Computed values

1. aqueous reaction HOOCCOOH + Zn(OH)(OIn(OH)2(H2O))(H2O)2 → In(OH)2(OC(O)(C(O)(OH)))(H2O) + Zn(OH)2(H2O)2, non-ionized species at 1 mol·L⁻¹ in pure water, solvent not modeled explicitly: DLPNO-CCSD(T)/CBS//B3LYP-D4 plus ωB97M-V/SMD solvation (remark: checked against only a few measurements) Gibbs energy of reaction at 25 °C 14.4 kJ/mol
2. HCl + GaCl$_2$(AsH$_2$)(H$_2$O) → AsH$_3$ + GaCl$_3$(H$_2$O) (in water), non-ionized species at 1 mol·L⁻¹ in pure water, solvent not modeled explicitly: PBE0-D3(BJ)/SMD//B3LYP-D4 (remark: checked against only a few measurements) Gibbs energy of reaction at 25 °C -48.7 kJ/mol
3. solution-phase reaction H$_3$PO$_4$ + SiF$_2$(OH)$_2$ → H$_2$O + SiF$_2$(OH)(OP(O)(OH)$_2$) with water as the solvent, non-ionized species at 1 mol·L⁻¹ in pure water, solvent not modeled explicitly: LC-ωPBE-D3(BJ)/SMD//B3LYP-D4 (remark: checked against only a few measurements) Gibbs energy of reaction at 25 °C 19.9 kJ/mol
4. solution reaction H$_2$O$_2$ + As(OH)$_2$(OAs(OH)$_2$) → As(OH)$_2$(OOH) + As(OH)$_3$ (solvent: water), non-ionized species at 1 mol·L⁻¹ in pure water, solvent not modeled explicitly: ωB97M-V/C-PCM//B3LYP-D4 (remark: checked against only a few measurements) Gibbs energy of reaction at 25 °C 2.3 kJ/mol
5. the aqueous reaction HCl + SiH(OSiH3)3 → H2 + SiCl(OSiH3)3, undissociated molecules at 1 mol/L in pure water, no explicit solvent: LC-ωPBE-D3(BJ)/SMD//B3LYP-D4 (remark: checked against only a few measurements) Gibbs energy of reaction at 25 °C -74.2 kJ/mol
6. [In(OH)$_3$(NH$_2$)]⁻ + H$_2$O → [In(OH)$_4$]⁻ + NH$_3$ (in water), non-ionized species at 1 mol·L⁻¹ in pure water, solvent not modeled explicitly: DLPNO-CCSD(T)/CBS//B3LYP-D4 plus ωB97M-V/SMD solvation (remark: checked against only a few measurements) Gibbs energy of reaction at 25 °C -46.1 kJ/mol
7. HF + SiH$_2$(OH)(SiH$_2$SiH$_3$) → SiH$_2$F(OH) + Si$_2$H$_6$ (in water), non-ionized species at 1 mol·L⁻¹ in pure water, solvent not modeled explicitly: PBE0-D3(BJ)/SMD//B3LYP-D4 (remark: checked against only a few measurements; the continuum hydrates HF too weakly) Gibbs energy of reaction at 25 °C -125.5 kJ/mol
8. HCl + SiH$_2$(SiH$_3$)$_2$ → SiH$_2$Cl(SiH$_3$) + SiH$_4$ (in water), non-ionized species at 1 mol·L⁻¹ in pure water, solvent not modeled explicitly: DLPNO-CCSD(T)/CBS//B3LYP-D4 plus ωB97M-V/SMD solvation (remark: checked against only a few measurements) Gibbs energy of reaction at 25 °C -78.4 kJ/mol
9. HF + Si(OH)$_2$(OSiH$_3$)(CH$_2$NH$_2$) → SiF(OH)$_2$(CH$_2$NH$_2$) + SiH$_3$(OH) (in water), non-ionized species at 1 mol·L⁻¹ in pure water, solvent not modeled explicitly: ωB97M-V/SMD//B3LYP-D4 (remark: checked against only a few measurements; the continuum hydrates HF too weakly) Gibbs energy of reaction at 25 °C -39.9 kJ/mol, electronic energy of reaction -32.8 kJ/mol
10. HCl + SiF$_2$(OSiH$_3$)$_2$ → SiF$_2$Cl(OSiH$_3$) + SiH$_3$(OH) (in water), non-ionized species at 1 mol·L⁻¹ in pure water, solvent not modeled explicitly: DLPNO-CCSD(T)/CBS//B3LYP-D4 plus ωB97M-V/SMD solvation (remark: checked against only a few measurements) Gibbs energy of reaction at 25 °C 32.6 kJ/mol
11. HF + SiH(OSiH$_3$)$_3$ → SiHF(OSiH$_3$)$_2$ + SiH$_3$(OH) (in water), non-ionized species at 1 mol·L⁻¹ in pure water, solvent not modeled explicitly: DLPNO-CCSD(T)/CBS//B3LYP-D4 plus ωB97M-V/SMD solvation (remark: checked against only a few measurements; the continuum hydrates HF too weakly) Gibbs energy of reaction at 25 °C -25.9 kJ/mol
12. HF + SiF(NH$_2$)$_3$ → NH$_3$ + SiF$_2$(NH$_2$)$_2$ (in water), non-ionized species at 1 mol·L⁻¹ in pure water, solvent not modeled explicitly: PBE0-D3(BJ)/SMD//B3LYP-D4 (remark: checked against only a few measurements; the continuum hydrates HF too weakly) Gibbs energy of reaction at 25 °C -81.5 kJ/mol
13. the aqueous reaction H2O + In(OH)2(AsH2)(H2O) → AsH3 + In(OH)3(H2O), undissociated molecules at 1 mol/L in pure water, no explicit solvent: DLPNO-CCSD(T)/CBS//B3LYP-D4 plus ωB97M-V/SMD solvation (remark: checked against only a few measurements) Gibbs energy of reaction at 25 °C 39.5 kJ/mol
14. reaction HF + Sc(OH)$_2$(OSc(OH)$_2$(H$_2$O))(H$_2$O) → ScF(OH)$_2$(H$_2$O) + Sc(OH)$_3$(H$_2$O) in water, non-ionized species at 1 mol·L⁻¹ in pure water, solvent not modeled explicitly: ωB97M-V/SMD//B3LYP-D4 (remark: checked against only a few measurements; the continuum hydrates HF too weakly) Gibbs energy of reaction at 25 °C -31.1 kJ/mol, electronic energy of reaction -17.3 kJ/mol
15. the aqueous reaction SiH(OH)(CH3)(SiH3) + HF → SiF(OH)(CH3)(SiH3) + H2, undissociated molecules at 1 mol/L in pure water, no explicit solvent: ωB97M-V/C-PCM//B3LYP-D4 (remark: checked against only a few measurements) Gibbs energy of reaction at 25 °C -126.5 kJ/mol
16. H$_2$O + Si(OH)(SiH$_3$)$_2$(OSiH$_3$) → Si(OH)$_2$(SiH$_3$)(OSiH$_3$) + SiH$_4$ (in water), non-ionized species at 1 mol·L⁻¹ in pure water, solvent not modeled explicitly: ωB97M-V/C-PCM//B3LYP-D4 (remark: checked against only a few measurements) Gibbs energy of reaction at 25 °C -133.1 kJ/mol
17. CH$_3$C(O)OOH + SiF$_3$(SiH$_3$) → CH$_3$COOH + SiF$_3$(OSiH$_3$) (in water), non-ionized species at 1 mol·L⁻¹ in pure water, solvent not modeled explicitly: ωB97M-V/C-PCM//B3LYP-D4 (remark: checked against only a few measurements) Gibbs energy of reaction at 25 °C -538.1 kJ/mol
18. H$_2$O + GeH$_4$ → H$_2$ + GeH$_3$(OH) (in water), non-ionized species at 1 mol·L⁻¹ in pure water, solvent not modeled explicitly: LC-ωPBE-D3(BJ)/SMD//B3LYP-D4 (remark: checked against only a few measurements) Gibbs energy of reaction at 25 °C 5.3 kJ/mol
19. SiH$_3$F + H$_2$O → HF + SiH$_3$(OH) (in water), non-ionized species at 1 mol·L⁻¹ in pure water, solvent not modeled explicitly: r2SCAN-D4/SMD//B3LYP-D4 (remark: checked against only a few measurements; the continuum hydrates HF too weakly) Gibbs energy of reaction at 25 °C 33.2 kJ/mol
20. CH$_3$C(O)OOH + GeH(OH)$_3$ → CH$_3$COOH + Ge(OH)$_4$ (in water), non-ionized species at 1 mol·L⁻¹ in pure water, solvent not modeled explicitly: r2SCAN-D4/SMD//B3LYP-D4 (remark: checked against only a few measurements) Gibbs energy of reaction at 25 °C -365.6 kJ/mol
21. the aqueous reaction HF + Si(OH)(GeH3)2(SiH3) → SiF(OH)(GeH3)2 + SiH4, undissociated molecules at 1 mol/L in pure water, no explicit solvent: ωB97M-V/C-PCM//B3LYP-D4 (remark: checked against only a few measurements) Gibbs energy of reaction at 25 °C -136.0 kJ/mol
22. H$_2$O$_2$ + GeCl$_2$(OH)(OGeH$_3$) → GeCl$_2$(OH)(OOH) + GeH$_3$(OH) (in water), non-ionized species at 1 mol·L⁻¹ in pure water, solvent not modeled explicitly: PBE0-D3(BJ)/SMD//B3LYP-D4 (remark: checked against only a few measurements) Gibbs energy of reaction at 25 °C 26.4 kJ/mol
23. reaction H$_2$O$_2$ + Zn(OH)(OIn(OH)$_2$(H$_2$O))(H$_2$O)$_2$ → Zn(OH)(OOH)(H$_2$O)$_2$ + In(OH)$_3$(H$_2$O) in water, non-ionized species at 1 mol·L⁻¹ in pure water, solvent not modeled explicitly: DLPNO-CCSD(T)/CBS//B3LYP-D4 plus ωB97M-V/SMD solvation (remark: checked against only a few measurements) Gibbs energy of reaction at 25 °C 59.7 kJ/mol
24. H$_2$O + SiH$_2$(OH)(SnH$_3$) → SiH$_2$(OH)$_2$ + SnH$_4$ (in water), non-ionized species at 1 mol·L⁻¹ in pure water, solvent not modeled explicitly: ωB97M-V/C-PCM//B3LYP-D4 (remark: checked against only a few measurements) Gibbs energy of reaction at 25 °C -100.8 kJ/mol